DFT results

* RhSn (P6/mmm): DFT-r2SCAN volumetric mass density 9.49 g cm⁻³, signed distance to the hull of all other phases (positive above) 18 meV atom⁻¹, atomisation energy per atom 4.82 eV per atom, density of states at the Fermi level 0.27 per eV per atom
* BaFHgP (P4/nmm): r2SCAN+rVV10 volumetric mass density 7.31 g cm⁻³, atomisation energy per atom 3.74 eV per atom, density of states at the Fermi level 0.051 per eV per atom
* CrB-type BNi: revTPSS volumetric mass density 7.38 g cm⁻³, density of states at the Fermi level 0.27 per eV per atom; vs experiment: density 7.13 g/cm³ (CrB type)
* ordered Ga0.5Al0.5N (Pna21): DFT-r2SCAN volumetric mass density 4.76 g cm⁻³, signed distance to the hull of all other phases (positive above) 2 meV atom⁻¹, atomisation energy per atom 5.14 eV per atom